According to HSE06 ΔSCF on r²SCAN+rVV10 geometries, an F atom (bonded to P) of intact adsorbed PF5 on hydroxylated (0001) surface of α-Al2O3 with a bridging OH density of 15.3 nm⁻² (θ = 0.73 nm⁻²) (remark: its lab check passed, but had no case like this; at best metastable, as a reacted form is lower; a bond of the surface opens) has a core-level F 1s binding energy (from the vacuum level of the adsorbate-free surface, calibrated to one measured line) of 690.82 eV. At the PBEsol ΔSCF on r²SCAN+rVV10 geometries level, an F atom (bonded to 2 Hf of the surface) of reacted ClF3 (split into ClF (with no bond to the surface) and 2 × F (on Hf)) on a-HfO2 functionalized with OH at 6.7 groups/nm² (θ = 0.84 nm⁻²) (remark: its lab check passed, but had no case like this; one small patch, and a learned potential made the glass; other products may be lower) shows a core-level F 1s binding energy (from the vacuum level of the adsorbate-free surface, calibrated to one measured line) of 688.87 eV.